monoclinic HfO2 (P21/c), Sn on Hf's site next to interstitial H, charge -1, C1 symmetry
functional: HSE06 at r2SCAN's lattice
interatomic distance d_H–Hf from the defect H, averaged over 2 adjacent Hf atoms: 2.052 angstrom